Calculated properties

crystal	symmetry	case	functional	position of filled surface states above the valence band edge [eV]	E_CBM − ESS (lowest unoccupied surface state) [eV]	mean in-plane tensile surface stress [N/m]
orthorhombic K2NaAlP2(101) slab	Ibam	P-terminated, with K2NaAl beneath	r2SCAN+rVV10	0.12	0.45	0.1
orthorhombic LaSi3N5(100) slab	P212121	terminated by La (out of La2Si6), with N (out of 3 N), N, 2 N (out of 3 N), N, LaSi6 (out of La2Si6) and N beneath	r2SCAN	0.22	0.76	0.7